According to r²SCAN, calcite CaCO$_3$ [R-3c, No. 167] has an E$_{form}$ of -2.46 eV per atom. When it is measured, the formation enthalpy is -2.5017 eV/atom (limestone (calcite), 298.15 K).